DFT results

FK$_{2}$N$_{2}$ (space group C2/m), (010) surface, 7.6 Å film by rMS-RPBEl -> work function 1.07 eV
CaPt$_{2}$ (space group P6$_{3}$/mmc), (10$\bar{1}$0) surface, 9.3 Å film by DFT-PBEsol -> work function 3.35 eV
ordered Hf$_{0.25}$Ti$_{0.75}$As$_{0.5}$P$_{0.5}$ (space group P3m1), (11$\bar{2}$0) surface, 8.9 Å film by DFT (r2SCAN) -> work function 4.21 eV
TaAl (space group P63/mmc), (10-10) surface, 12.6 Å film by hybrid DFT (HSE06) -> work function 4.42 eV
InTa$_{3}$, (110)-oriented slab, about 7 Å thick, with Pb for the outermost In by DFT-PBEsol -> work function 4.56 eV
Fe$_{8}$Si (space group I4/mmm), (101) surface, 12.5 Å film by hybrid DFT (HSE06) (remark: doubtful) -> work function 3.93 eV
As$_{3}$TaW (space group C2/m), (001) surface, 8.0 Å film by vdW-DF3-opt1 -> work function 4.75 eV
CuHf$_{6}$Zn$_{5}$ (space group Immm), (001) surface, 6.9 Å film by DFT (r2SCAN) -> work function 4.43 eV